DFT results

ordered HgGeSe0.5S0.5 in P21/m (m/n superlattice, m = 2, n = 2) was studied in PBEsol, where its density equals 8.046 g/cm³, its mean distance to the nearest neighbour equals 2.583 Å, its lattice constant a equals 6.930 Å, its lattice constant b equals 5.520 Å, its lattice constant c equals 7.414 Å and its β of the conventional cell equals 106.9 °.

Pd4Ni3Mo in P-4m2 was studied in r²SCAN, where its density equals 10.85 g/cm³, its mean distance to the nearest neighbour equals 2.638 Å, its lattice constant a equals 3.767 Å, its lattice constant c equals 7.521 Å and its mean distance from Pd to its 12 nearest neighbours equals 2.663 Å.

When CdS (P63mc) is measured, the density is 4.87 g/cm³ and a = 4.14 Å. Within HSE06, wurtzite cadmium sulfide is found to have a density of 4.695 g/cm³, a mean distance to the nearest neighbour of 2.549 Å, a lattice constant a of 4.172 Å, a lattice constant c of 6.780 Å and a mean distance from S to its 4 nearest neighbours of 2.551 Å.

InAlPt in P4/mmm (m/n superlattice, m = 2, n = 2) was studied in r²SCAN, where its density equals 9.581 g/cm³, its mean distance to the nearest neighbour equals 2.629 Å, its lattice constant a equals 4.329 Å, its lattice constant c equals 12.46 Å, its mean distance from In to its 4 nearest neighbours equals 2.779 Å and its mean distance from Al to its 4 nearest neighbours equals 2.564 Å.

Within r²SCAN, ordered Sc2In0.5Ga0.5S in P-3m1 (m/n superlattice, m = 2, n = 2) is found to have a density of 4.397 g/cm³, a mean distance to the nearest neighbour of 2.664 Å, a lattice constant a of 3.569 Å, a lattice constant c of 29.33 Å, a mean distance from In to its 6 nearest neighbours of 3.081 Å and a mean distance from Ga to its 6 nearest neighbours of 2.873 Å.

ordered KBr0.5Cl0.5 in P4/mmm (m/n superlattice, m = 3, n = 3) was studied in r²SCAN, where its density equals 2.384 g/cm³, its mean distance to the nearest neighbour equals 3.170 Å, its lattice constant a equals 4.572 Å, its lattice constant c equals 19.34 Å, its mean distance from Br to its 6 nearest neighbours equals 3.257 Å and its mean distance from Cl to its 6 nearest neighbours equals 3.204 Å.

Within r²SCAN, Al3SbTe2 in I4/mmm is found to have a density of 5.205 g/cm³, a mean distance to the nearest neighbour of 2.861 Å, a lattice constant a of 4.093 Å, a lattice constant c of 17.44 Å and a mean distance from Sb to its 6 nearest neighbours of 2.872 Å.

ordered Pd3Al0.5In0.5 in Fm-3m (m/n superlattice, m = 1, n = 1) was studied in r²SCAN, where its density equals 10.60 g/cm³, its mean distance to the nearest neighbour equals 2.785 Å, its lattice constant a equals 7.877 Å, its mean distance from In to its 12 nearest neighbours equals 2.785 Å and its mean distance from Al to its 12 nearest neighbours equals 2.785 Å.

Within PBEsol, NiCo in P4/nmm (m/n superlattice, m = 2, n = 2) is found to have a density of 9.439 g/cm³, a mean distance to the nearest neighbour of 2.439 Å, a lattice constant a of 2.439 Å, a lattice constant c of 6.958 Å, a mean distance from Ni to its 12 nearest neighbours of 2.451 Å and a mean distance from Co to its 12 nearest neighbours of 2.441 Å.

Ir2Ti2Gd in I4/mmm was studied in PBEsol, where its density equals 11.21 g/cm³, its mean distance to the nearest neighbour equals 2.662 Å, its lattice constant a equals 4.206 Å, its lattice constant c equals 10.67 Å and its mean distance from Gd to its 16 nearest neighbours equals 3.318 Å.

Within PBEsol, Al2Pt3Co in Cm is found to have a density of 14.01 g/cm³, a mean distance to the nearest neighbour of 2.526 Å, a lattice constant a of 11.18 Å, a lattice constant b of 2.788 Å, a lattice constant c of 5.431 Å and a β of the conventional cell of 102.0 °.

Within r²SCAN, ordered Cu5Al0.5In0.5 in P-62m (m/n superlattice, m = 1, n = 1) is found to have a density of 8.620 g/cm³, a mean distance to the nearest neighbour of 2.557 Å, a lattice constant a of 4.509 Å, a lattice constant c of 8.503 Å, a mean distance from Al to its 12 nearest neighbours of 2.590 Å and a mean distance from In to its 12 nearest neighbours of 2.643 Å.

Within r²SCAN, Pb3In3Ir4 in P2/m (m/n superlattice, m = 1, n = 1) is found to have a density of 13.93 g/cm³, a mean distance to the nearest neighbour of 2.758 Å, a lattice constant a of 5.555 Å, a lattice constant b of 4.616 Å, a lattice constant c of 8.069 Å and a β of the conventional cell of 90.03 °.

Rh2AlIn in R-3m (4 + 4 superlattice) was studied in r²SCAN, where its density equals 9.653 g/cm³, its mean distance to the nearest neighbour equals 2.580 Å, its lattice constant a equals 4.372 Å, its lattice constant c equals 43.35 Å, its mean distance from In to its 8 nearest neighbours equals 2.750 Å and its mean distance from Al to its 8 nearest neighbours equals 2.629 Å.

Ga2InAsPSb in Pmm2 (m/n superlattice, m = 1, n = 1) was studied in r²SCAN, where its density equals 5.226 g/cm³, its mean distance to the nearest neighbour equals 2.481 Å, its lattice constant a equals 4.142 Å, its lattice constant b equals 12.57 Å, its lattice constant c equals 5.884 Å and its mean distance from As to its 4 nearest neighbours equals 2.516 Å.

Within r²SCAN, LaAg2In2 in I4/mmm is found to have a density of 7.840 g/cm³, a mean distance to the nearest neighbour of 2.918 Å, a lattice constant a of 4.721 Å, a lattice constant c of 11.10 Å and a mean distance from In to its 5 nearest neighbours of 2.746 Å.

Within r²SCAN, GeScBiS2Te2 in Pmm2 (m/n superlattice, m = 2, n = 2) is found to have a density of 5.236 g/cm³, a mean distance to the nearest neighbour of 2.601 Å, a lattice constant a of 5.548 Å, a lattice constant b of 6.004 Å, a lattice constant c of 12.30 Å and a mean distance from Sc to its 6 nearest neighbours of 2.830 Å.

ordered CoTe0.5Se0.5S in P21 (m/n superlattice, m = 2, n = 2) was studied in r²SCAN (remark: doubtful: the cells may be in different spin or electronic states, so their differences needn't come from the stated change), where its density equals 6.455 g/cm³, its mean distance to the nearest neighbour equals 2.317 Å, its lattice constant a equals 4.867 Å, its lattice constant b equals 5.741 Å, its lattice constant c equals 7.155 Å and its mean distance from Se to its 4 nearest neighbours equals 2.463 Å.

ordered Sr0.5Ca0.5AuBi in P3m1 (m/n superlattice, m = 1, n = 1) was studied in r²SCAN, where its density equals 9.256 g/cm³, its mean distance to the nearest neighbour equals 2.980 Å, its lattice constant a equals 4.820 Å, its lattice constant c equals 8.378 Å, its mean distance from Ca to its 14 nearest neighbours equals 3.523 Å and its mean distance from Sr to its 14 nearest neighbours equals 3.661 Å.

Within HSE06, BiSr2Br in R-3m is found to have a density of 5.028 g/cm³, a mean distance to the nearest neighbour of 3.331 Å, a lattice constant a of 4.866 Å, a lattice constant c of 22.43 Å and a mean distance from Bi to its 6 nearest neighbours of 3.285 Å.

As measured, HgS (trigonal, red, P3121) has a density of 8.1 g/cm³ (293 K). Within r²SCAN, rock-salt mercury sulfide in Fm-3m is found to have a density of 9.129 g/cm³, a mean distance to the nearest neighbour of 2.766 Å, a lattice constant a of 5.532 Å and a mean distance from Hg to its 6 nearest neighbours of 2.766 Å.

ordered Sc0.5Al0.25Ga0.25N in Pm (m/n superlattice, m = 2, n = 2) was studied in PBEsol, where its density equals 4.080 g/cm³, its mean distance to the nearest neighbour equals 1.953 Å, its lattice constant a equals 5.940 Å, its lattice constant b equals 3.341 Å, its lattice constant c equals 9.953 Å and its β of the conventional cell equals 90.02 °.

Within r²SCAN, Bi2In4NiCuPd2 in P3m1 (m/n superlattice, m = 2, n = 2) is found to have a density of 9.499 g/cm³, a mean distance to the nearest neighbour of 2.773 Å, a lattice constant a of 4.472 Å, a lattice constant c of 24.47 Å, a mean distance from Ni to its 11 nearest neighbours of 2.924 Å and a mean distance from Cu to its 11 nearest neighbours of 2.984 Å.

When GeSeS (α) is measured, the density is 4 g/cm³. GeSeS in P21/c (m/n superlattice, m = 2, n = 2) was studied in HSE06+D3, where its density equals 3.701 g/cm³, its mean distance to the nearest neighbour equals 2.267 Å, its lattice constant a equals 13.06 Å, its lattice constant b equals 8.355 Å, its lattice constant c equals 6.204 Å and its β of the conventional cell equals 103.1 °.